PBE run on Zn2GeSiN4 [P21] finished: cell parameter a = 5.398 Å, unit cell dimension b = 5.152 Å, cell parameter along the c axis = 6.406 Å, ρ = 5.359 g/cm^3, average nearest-neighbor distance = 1.856 Å, conventional unit cell angle β = 90.27 deg